compound  symmetry  system  functional  remark  result  expt.
TiPdHg2  P4/mmm  -  AM05  not the ground state  density of states within about 0.2 eV of the Fermi level 1.068 states/eV per atom; spin polarisation near the Fermi level 25.83 %; largest spin moment on one atom 1.075 μB  -
HfRhSn  Pnma  -  GGA-PBEsol  -  elastic Debye temperature 260.9 K  -
CoAg₆Al  P4/mmm  +2.25% biaxial strain in (001), no Poisson relaxation  r²SCAN  -  magnetic moment 0.00 μB/atom  -
Ti₃VRu₂Si₄  Amm2  +3% [010] uniaxial strain, lateral dimensions fixed  r²SCAN  -  density of states within about 0.2 eV of the Fermi level 0.574 states/eV per atom; spin polarisation near the Fermi level -9.22 %; largest spin moment on one atom 1.413 μB; energy relative to the unstrained cell 14.30 meV/atom; uniaxial stress, positive in tension 10.39 GPa  -
Pt₃Rh₃Al₂  Pmmm  -  PET-OMat-S (machine-learned potential)  -  bulk modulus 215 GPa  -
Sr₂Bi₂S₇  Imma  -  r²SCAN  -  density of states within about 0.4 eV of the Fermi level 0.258 states/eV per atom  -
Cs3RbIr2Cl2Br10  Pmm2  at 4 GPa  HSE  doubtful: the run may have ended in a false, metastable or unconverged electronic or spin state  largest spin moment on one atom 0.030 μB  -
Mo₂Sn₃Se₁₀  C2/m  -  TM  doubtful: the cells may differ in a second way, such as a distortion that only some of them made, so their differences needn't come from the stated change  density of states within about 0.4 eV of the Fermi level 0.452 states/eV per atom  -
BaSr₂Bi₂O₆  I4/mmm  -  r2SCAN+D3(BJ)-ATM  without LO-TO splitting  highest zone-center phonon 640 cm-1  -
SiO₂  P6₃22  -0.8% uniaxial strain parallel to [112̄0]  DFT-LDA  -  electron effective mass 0.58 m_e  SiO2 (amorphous): electron mass = 0.5 m_e (film, tunnelling effective mass, thermally grown thin oxide, Fowler-Nordheim tunnelling)
MgAg₂SnS₄  P4̄2m  -  GW (G0W0 from r2SCAN)  -  calculated band gap 1.78 eV  -
Heusler ZrRu₂Sn  -  -  WC  -  density of states within about 0.2 eV of the Fermi level 0.113 states/eV per atom  -